compound  case  method  remark  minimum Al–O bond length [Å]  maximum Al–O bond length [Å]  bond length between surface Al and adsorbate N [Å]
bare α-Al2O3 (0001) substrate  surface Al atom (bonded to 3 O, and to N of the adsorbate; 0.6 Å above the adsorbate-free surface's top heavy atom) beside the adsorbed product of the step NH3 → NH2* + H* (NH3 dissociates at a bond to H), adsorbed at an areal density of 0.73/nm²  r²SCAN+rVV10  the product may have lower forms  1.73  1.91  1.79